{"formula": "CoS2O6F2", "sg": "P-3", "case": "2D sheet, 2 monolayers", "xc": "r2SCAN", "electron affinity [eV]": 4.63}
{"formula": "TiNbC(11-20)", "sg": "R3m", "case": "d_slab = 6.2 Å", "xc": "optPBE-vdW", "work function [eV]": 3.59}
{"formula": "TaSn3SSe7", "sg": "Pm", "case": "neutral O interstitial (O_i), simulation box of 24 atoms", "xc": "r2SCAN+D3(BJ)", "largest shift of a host atom [Å]": 0.619}
{"formula": "Cu2MnSiS4", "sg": "I-42m", "xc": "PBEsol", "lowest optical phonon at the zone centre (negative if imaginary) [cm⁻¹]": 71.68}
{"formula": "Ga3NAs2", "sg": "Pmm2", "case": "neutral As on the Ga site (As_Ga) (site 1 of 4), pure-element reservoirs, 24-atom supercell", "xc": "HSE06", "remark": "doubtful: it includes the strain energy of another functional's geometry", "formation energy [eV]": 1.56}
{"formula": "SrAg2Al2(100)", "sg": "I4/mmm", "case": "d_slab = 8.7 Å", "xc": "PBEsol", "work function [eV]": 3.59}
{"formula": "Al3BP3As", "sg": "Pmm2", "case": "(010) surface, 9.3 Å film", "xc": "HSE06", "ionization energy [eV]": 5.40}
{"formula": "Ga5AlAs5Sb", "sg": "Pm", "case": "neutral Al on the Ga site (Al_Ga) (site 1 of 5), pure-element reservoirs, 24-atom supercell", "xc": "r2SCAN+D3(BJ)-ATM", "remark": "doubtful: it includes the strain energy of another functional's geometry", "formation energy [eV]": -0.24}
{"formula": "CaPtAs", "sg": "P-6m2", "case": "neutral Pt-on-As antisite, 24-atom cell", "xc": "AM05", "density of states within about 0.4 eV of the Fermi level [states/eV per atom]": 0.495}
{"formula": "La2Pd2Sn(100)", "sg": "P4/mbm", "case": "d_slab = 3.9 Å", "xc": "PBEsol", "calculated band gap [eV]": 0.00}
{"formula": "AuInTe2(001)", "sg": "I-42m", "case": "d_slab = 20.7 Å", "xc": "HSE06", "surface energy [J/m²]": 0.04}
{"formula": "HfTeH2(11-20)", "sg": "R3m", "case": "d_slab = 10.6 Å", "xc": "sX-LDA", "calculated band gap [eV]": 1.27}
{"formula": "Pd8AgZn2", "sg": "Immm", "xc": "HSE06", "calculated band gap [eV]": 0.00}
{"formula": "Zr3RhN", "case": "thin film exposing the (110) face, film thickness ~9 Å, plane indexed on the ordered lattice, Hf replacing the outermost Zr atoms", "xc": "r2SCAN", "density of states within about 0.2 eV of the Fermi level [states/eV per atom]": 0.765}
{"formula": "ordered Hg0.5Zn0.5O(10-10)", "sg": "R-3m", "case": "d_slab = 4.6 Å", "xc": "LDA", "work function [eV]": 4.53}
{"formula": "CdSO4", "sg": "Cmcm", "case": "N atom occupying an O lattice site (N_O) (2-fold site), on 1 of 24 sublattice sites", "xc": "EV93", "net spin moment of the cell [μB]": 1.002, "largest spin moment on one atom [μB]": 0.539}
{"formula": "SrAl2S4", "sg": "Cccm", "case": "neutral vacant Sr site (Va_Sr), pure-element reservoirs, 28-atom supercell", "xc": "SevenNet-0 (machine-learned potential)", "formation energy [eV]": 6.63}
{"formula": "FeB", "sg": "Cmcm", "case": "Li atom occupying a Fe lattice site (Li_Fe), on 1 of 12 sublattice sites", "xc": "HSE06", "density of states within about 0.4 eV of the Fermi level [states/eV per atom]": 0.243, "spin polarisation near the Fermi level [%]": -4.29, "net spin moment of the cell [μB]": 27.96, "largest spin moment on one atom [μB]": 2.890}
{"formula": "KNaSr2Cl6", "sg": "R3", "case": "Rb substituting for K, 1 in 4", "xc": "r2SCAN", "substitution energy [eV]": 0.05}
{"formula": "Sr6AsPSb2", "sg": "Pmm2", "xc": "r2SCAN", "mean distance from P to its 7 nearest neighbours [Å]": 3.133}
{"formula": "Ga3Al2As4Sb(010)", "sg": "Cm", "case": "d_slab = 8.2 Å", "xc": "HSE06", "calculated smallest direct gap [eV]": 1.835}
{"formula": "Cd3Zn2SeTe4", "sg": "F222", "case": "Sb atom occupying a Te lattice site (Sb_Te) (next to 2 Cd and 2 Zn), on 1 of 12 sublattice sites", "xc": "r2SCAN", "calculated widest gap near the Fermi level [eV]": 0.994, "calculated gap between filled and empty levels [eV]": 0.000}
{"formula": "Cs2Li4AsSb", "sg": "Pmm2", "case": "Pb atom occupying a Li lattice site (Pb_Li) (next to 1 As, 3 Li and 2 Sb), on 1 of 16 sublattice sites", "xc": "RS-DDH", "remark": "doubtful", "net spin moment of the cell [μB]": 1}
{"formula": "Y2Ni2Sn", "sg": "Immm", "case": "(010) surface, 11.1 Å film", "xc": "HSE06", "density of states within about 0.2 eV of the Fermi level [states/eV per atom]": 0.479}
{"formula": "Hf2TiGe2", "sg": "P4/mbm", "xc": "r2SCAN", "density of states within about 0.4 eV of the Fermi level [states/eV per atom]": 0.704, "shear modulus (Hill average) [GPa]": 96.50, "Young's modulus (Hill average) [GPa]": 236.9, "elastic constant C11 [GPa]": 271.7, "elastic constant C12 [GPa]": 72.91, "elastic constant C13 [GPa]": 94.99}
{"formula": "AgCu6(110)", "sg": "Immm", "case": "d_slab = 8.4 Å", "xc": "LDA", "work function [eV]": 5.12}
{"formula": "Mg2Ag3In", "sg": "Cmmm", "case": "neutral vacant Ag site (Va_Ag) (next to 6 Ag, 3 In and 5 Mg), simulation box of 36 atoms", "xc": "PBEsol", "density of states within about 0.4 eV of the Fermi level [states/eV per atom]": 0.246}
{"formula": "Y2NiZn7", "sg": "P-4m2", "case": "neutral Ni on the Zn site (Ni_Zn) (site 1 of 5), pure-element reservoirs, 30-atom supercell", "xc": "PBEsol", "formation energy [eV]": 0.05}
{"formula": "Y2Cu4GaAl3", "sg": "P-4m2", "case": "neutral Ga on the Y site (Ga_Y), simulation box of 30 atoms", "xc": "LDA", "density of states within about 0.4 eV of the Fermi level [states/eV per atom]": 0.444}
{"formula": "Fe3Ge", "sg": "Pm-3m", "case": "Ag atom occupying a Fe lattice site (Ag_Fe), on 1 of 24 sublattice sites", "xc": "MS-B86bl", "density of states within about 0.4 eV of the Fermi level [states/eV per atom]": 0.648, "spin polarisation near the Fermi level [%]": -22.28, "net spin moment of the cell [μB]": 50.65, "largest spin moment on one atom [μB]": 2.321}
{"formula": "SrPd2P4", "sg": "I4/mmm", "xc": "HSE06", "volume [Å³ per atom]": 19.3}
{"formula": "WRhPt(100)", "sg": "I4mm", "case": "d_slab = 4.1 Å", "xc": "r2SCAN", "work function [eV]": 4.61}